Calculated properties

r²SCAN gives a substitutional Zn impurity at the Pd site (next to 2 Mg, 4 Mn and 6 Pd) in Pd5Mn2Mg [C2/m] (1 in 20) a lattice constant a of 5.684 Å, a lattice constant b of 5.686 Å, a lattice constant c of 7.951 Å, a mean distance from the doped site to its 12 nearest neighbours of 2.763 Å and a change in volume per atom of -0.222 %.

r2SCAN+rVV10 gives MnRb2I6 [Fm-3m] a largest spin moment on one atom of 3.725 μB.

PBEsol predicts that ordered TaNiGe0.5Si0.5 [Pmc2_1] has a volume of 13.5 Å³ per atom.

r²SCAN gives a (11-20)-oriented MoVTaC2 surface [R3m] (6.0 Å film) a mean distance to the nearest neighbour of 2.014 Å, a distance between the film's outermost nuclei of 4.669 Å and a shortest distance between two atoms of 1.953 Å.

PBEsol predicts that the (11-20) surface of KPbP [P63mc] (6.2 Å film) has a surface energy of 0.42 J/m².

OFR2 gives neutral interstitial La in Ni4La2P3 [I-4m2] (36-atom cell) a density of states within about 0.4 eV of the Fermi level of 0.392 states/eV per atom.

PBEsol gives the (010) surface of Pd5Ag [Cmmm] (5.9 Å film) a work function of 5.20 eV.

AM05 predicts that a neutral Mg monovacancy (10-fold site) in Pd2LaMg10 [P-1] (26-atom cell, from the pure elements) (remark: doubtful: it includes the strain energy of another functional's geometry) has a formation energy of 1.00 eV.

HSE06 gives Bi substituting for Ru in RuSn2 [I4/mcm] (25% Bi) a density of states within about 0.4 eV of the Fermi level of 0.340 states/eV per atom.

PBEsol+U gives a substitutional Cu impurity at the Sn site in orthorhombic SnCd2O4 (1 in 4) (remark: doubtful) a net spin moment of the cell of 0.060 μB and a largest spin moment on one atom of 0.026 μB.

HSE06 predicts that a (100)-oriented Ni4GdAs2 surface [P4_2/mnm] (10.8 Å film) has a density of states within about 0.2 eV of the Fermi level of 0.186 states/eV per atom, a spin polarisation near the Fermi level of 44.73 % and a largest spin moment on one atom of 7.154 μB.

As measured, GaMn3N (Pm-3m) has a = 3.903 Å (perovskite type, powder, 293 K). PBEsol predicts that GaMn3N [Pm-3m] has a lattice constant a of 3.723 Å.

AM05 predicts that a (010)-oriented BiCuO2 surface [C2/m] (7.2 Å film) has an ionization energy of 4.45 eV.

r²SCAN gives a substitutional Se impurity at the Ir site in pyrite-type IrO2 (1 in 16) a density of states within about 0.4 eV of the Fermi level of 0.568 states/eV per atom.

HSE06 gives Sb substituting for Si in Co2FeSi [Fm-3m] (1 in 8) (remark: doubtful: it includes the strain energy of another functional's geometry) a substitution energy of 1.75 eV.

r2SCAN+rVV10 gives a sheet of Mg2MnCl6 [C2/m] (2 layers) a magnetic moment of 0.56 μB per atom.

r²SCAN gives Sn substituting for Sb (6-fold site) in a sheet of Bi2Sb2S3Se3 (1 in 12) (remark: doubtful) an electron affinity of 4.70 eV.

B3LYP gives a substitutional Sb impurity at the Ge site in MnGeO3 [C2/c] (1 in 8) (remark: not the ground state) a computed gap between filled and empty levels of 1.771 eV, a net spin moment of the cell of 39 μB and a largest spin moment on one atom of 4.370 μB.

r2SCAN+D3(BJ) gives a (110)-oriented full-Heusler AuBa2Sb surface (5.7 Å film) an ionization energy of 2.92 eV.

LDA gives Se substituting for P in Pd5CdP [P4/mmm] (1 in 4) a density of states within about 0.4 eV of the Fermi level of 0.391 states/eV per atom.

PBEsol+DMFT predicts that Ni2Si [P-62m] has a largest lasting moment of a d shell in the paramagnet of 0.043 μB and a largest instantaneous moment of a d shell of 0.976 μB.

PBEsol predicts that a (100) thin film of InPd2Y2 (about 8 Å thick) has a lattice constant a of 3.630 Å, a lattice constant b of 7.663 Å, a mean distance to the nearest neighbour of 2.826 Å and a height between the outermost atoms of 6.081 Å.

r²SCAN gives ordered SnCdSTe0.25Se0.75 [Fmm2] a hole mass (harmonic mean over directions) of 0.408 m_e and an energy of mixing from SnCdSSe and SnCdSTe in the Pmmn structure of 2.426 meV/atom.

sX-LDA predicts that Nb2PbBa2O8 [R-3m] (remark: doubtful: it includes the strain energy of another functional's geometry) has an energy of mixing from Ba3Nb2O8 and Pb3Nb2O8 in the R-3m structure of 17.72 meV/atom.

SevenNet-l3i5 (machine-learned potential) predicts that a (101)-oriented Ru3NbTi2 surface [P4/mmm] (8.7 Å film) has a surface energy of 1.95 J/m².

HSE06 predicts that a (111)-oriented Sn2Cu surface [Fm-3m] (18.5 Å film) has a work function of 4.25 eV.

HSE06 gives La substituting for Ba in BaPt3Cu2 [P6/mmm] (1 in 6) a density of states within about 0.4 eV of the Fermi level of 0.228 states/eV per atom.

HSE06 predicts that W substituting for Pd in Pd [Fm-3m] (1 in 27) has a substitution energy of -2.07 eV.

OFR2 gives Zn2PdBa [Cmcm] (remark: doubtful: it includes the strain energy of another functional's geometry) a formation energy of -0.44 eV per atom.

SCAN+rVV10 predicts that a (110)-oriented InRh3Mg2 surface [P4/mmm] (4.4 Å film) has a density of states within about 0.2 eV of the Fermi level of 1.225 states/eV per atom.

r²SCAN predicts that a nanosheet of UO2Cl has a largest spin moment on one atom of 0.857 μB.

r²SCAN predicts that a substitutional Pt impurity at the In site in InSiTe3 [P-31m] (1 in 6) has a computed widest gap near the Fermi level of 0.649 eV and a computed gap between filled and empty levels of 0.000 eV.